crystal & space group & system & method & remark & electron effective mass [m_e] \\
\hline
beta-Zn2V2O7 & C2/m & +1.8% shear strain between [010] and [100] & GLLB-SC & doubtful: the cells may differ in a second way, such as a distortion that only some of them made, so their differences needn't come from the stated change & 2.30 \\